r²SCAN run on V3SiB4 (Pmmm) finished: DOS at the Fermi level = 0.42 per eV per atom
r²SCAN run on BaAu10Sn (Pmmm) finished: DOS at the Fermi level = 0.35 per eV per atom
r²SCAN run on La2Ni2Zn15 (R-3m) finished: DOS at the Fermi level = 0.42 per eV per atom
r²SCAN run on Hf3Pd2Zn7 (R-3m) finished: DOS at the Fermi level = 0.53 per eV per atom
r²SCAN run on Ti5Cu2Ga5 (C2/m) finished: DOS at the Fermi level = 0.52 per eV per atom
r2SCAN+rVV10 run on Sn4PSe3 (P2/c) finished: DOS at the Fermi level = 0.34 per eV per atom
r²SCAN run on Zr6AuSb2 (P-62m) finished: DOS at the Fermi level = 0.61 per eV per atom
r²SCAN run on Nd2Co2Al (Immm) finished: DOS at the Fermi level = 0.56 per eV per atom
r²SCAN run on Ti4Nb4Ru (Fmmm) finished: DOS at the Fermi level = 1.22 per eV per atom
r²SCAN run on U3Ni4Si4 (Immm) finished: DOS at the Fermi level = 0.99 per eV per atom
r²SCAN run on Ni2Pt3Cu3 (Immm) finished: DOS at the Fermi level = 0.71 per eV per atom
r2SCAN+U run on FePdO4 (I41md) finished: DOS at the Fermi level = 0.23 per eV per atom
r²SCAN run on Sc5Mg4Ag (P4/mmm) finished: DOS at the Fermi level = 0.83 per eV per atom
r²SCAN run on AgBi2IrO6 (R3) finished: DOS at the Fermi level = 0.15 per eV per atom
r²SCAN run on Sc6Pd5Au (Cmmm) finished: DOS at the Fermi level = 0.63 per eV per atom
r²SCAN run on Cu6GaAl3 (P21/m) finished: DOS at the Fermi level = 0.23 per eV per atom
r2SCAN+rVV10 run on K2TlSeS (P21/m) finished: DOS at the Fermi level = 0.10 per eV per atom
r²SCAN run on YCuO3 (P63cm) finished: DOS at the Fermi level = 0.15 per eV per atom
r²SCAN run on VCoP2 (Pmc21) finished: DOS at the Fermi level = 0.30 per eV per atom
r2SCAN+rVV10 run on La2Y4Sb3N2 (I4/mmm) finished: DOS at the Fermi level = 0.52 per eV per atom
r²SCAN run on SrPtIn (P-62m) finished: DOS at the Fermi level = 0.52 per eV per atom
r²SCAN run on Ta4Nb3Rh (P4/mmm) finished: DOS at the Fermi level = 1.00 per eV per atom
r²SCAN run on TiMn2 Laves phase finished: DOS at the Fermi level = 0.56 per eV per atom
r²SCAN run on NbCo2Ni (R-3m) finished: DOS at the Fermi level = 0.48 per eV per atom